We ran r²SCAN+rVV10 on Ga$_2$GeTe$_4$ (space group P2$_1$) and found that its V/N is 30.3 A^3/atom.
We ran r²SCAN+rVV10 on NiAs2S4 (space group Pnma) and found that its V/N is 19.2 A^3/atom.